Calculated properties

formula  space group  method  ΔE<sub>mix</sub> vs. P1 ZnCdGe<sub>2</sub>As<sub>4</sub> and P1 ZnCdSn<sub>2</sub>As<sub>4</sub> [meV atom⁻¹]
Zn<sub>3</sub>Cd<sub>3</sub>Sn<sub>5</sub>GeAs<sub>12</sub>  #1  r2SCAN  4.405